## glassy (In<sub>0.69</sub>Ga<sub>0.21</sub>Al<sub>0.1</sub>)<sub>2</sub>O<sub>3</sub>
r2SCAN+rVV10 results
remark: a learned potential made the glass; this method failed its lab check; its conductivities tend to be low
Allen-Feldman thermal conductivity (100 K): 0.437 W/(m K)
Allen-Feldman thermal conductivity (150 K): 0.568 W/(m K)
Allen-Feldman thermal conductivity (200 K): 0.656 W/(m K)
Allen-Feldman thermal conductivity (250 K): 0.717 W/(m K)
Allen-Feldman thermal conductivity (400 K): 0.811 W/(m K)
Allen-Feldman thermal conductivity (500 K): 0.839 W/(m K)

## glassy AsSe<sub>6</sub>S<sub>3</sub>
r2SCAN+rVV10 results
remark: a learned potential made the glass
harmonic heat capacity (500 K): 0.376 J/(g K)
harmonic heat capacity (600 K): 0.379 J/(g K)

## melt-quenched amorphous Fe-Co-P (23 at.% Co and 23 at.% P, balance Fe)
DFT-r2SCAN results
remark: a learned potential made the glass
harmonic heat capacity (500 K): 0.472 J/(g K)
harmonic heat capacity (600 K): 0.477 J/(g K)

## glassy Hf-Y-Zr-O (cation ratio Hf:Y:Zr = 78:15:7)
r2SCAN+rVV10 results
remark: a learned potential made the glass
electronic dielectric constant: 4.26
static dielectric constant: 19.4